Computed values

[DFT-PBEsol] Ti-W-Ni-Cu compound TiWNiCu [P4mm], Ti-site Zr (ZrTi), 25% Zr: spin polarisation near the Fermi level = 0.85 %
[DFT-PBEsol] Mn2Fe3Pd3Ni2 [P4mm], (110) surface, 5.7 Å film (remark: not the ground state; doubtful): spin polarisation near the Fermi level = -61.93 %
[DFT-r2SCAN] Fe-Co-Al compound Fe2Co2Al7 [C2/m], (100) slab, 8.9 Å film (remark: doubtful): spin polarisation near the Fermi level = -16.37 %
[DFT-r2SCAN] Hf2VPtN (hafnium vanadium platinum nitride) [P4/mmm], neutral vacancy on the Pt sublattice (v_Pt), 30-atom cell: spin polarisation near the Fermi level = -11.03 %, net spin moment of the cell = 8.213 μB
[MS0] Fr2CuF6 [Fm-3m], neutral O interstitial, 36-atom cell: spin polarisation near the Fermi level = 99.96 %, net spin moment of the cell = 2 μB, largest spin moment on one atom = 1.837 μB
[DFT-r2SCAN] CoAl5 [P-3m1], (10-10) surface, 4.9 Å film (remark: doubtful): spin polarisation near the Fermi level = -6.22 %
[EV93] Zr4Co7Ge6 (zirconium cobalt germanide) [Im-3m], Zr-site Mn (MnZr), 25% Mn: spin polarisation near the Fermi level = 3.94 %, largest spin moment on one atom = 3.616 μB
[DFT-r2SCAN] pyrochlore O7V2Y2, vanadium-site Ta (Ta_V), 1 in 8: spin polarisation near the Fermi level = 99.77 %, net spin moment of the cell = 8 μB, largest spin moment on one atom = 1.115 μB
[r²SCAN+rVV10] MgNi2O4 (magnesium nickel oxide) [Cmcm], neutral F at an interstitial site (F_i), 42-atom cell (remark: doubtful: the average over energy may be far from the value at the Fermi level itself, and can even change the other way): spin polarisation near the Fermi level = 90.91 %
[DFT-PBEsol] B2CaCo2N(100) [I4/mmm], 6.9 Å film (remark: doubtful): spin polarisation near the Fermi level = -32.61 %
[r²SCAN+rVV10] Co2Te2ClBr [Pmm2], neutral Te vacancy (site 2 of 2), 24-atom cell: spin polarisation near the Fermi level = -22.62 %, net spin moment of the cell = 6.699 μB, largest spin moment on one atom = 2.047 μB
[r²SCAN+rVV10] Co-Cu compound Co2Cu5 [Immm], (100) slab, 3.7 Å film (remark: doubtful): spin polarisation near the Fermi level = -35.95 %